Within r2SCAN+U, LiMn2O4 [Imma] (element: Li) is found to have a binding energy of the most weakly bound Li atom of 4.04 eV, a deintercalation potential of the least strongly bound Li atom of 4.04 V, an effective volume of the most weakly bound Li atom of 3.2 Å3 and a net magnetic moment of the cell with one Li atom removed relative to the pristine cell of -1 μ_B.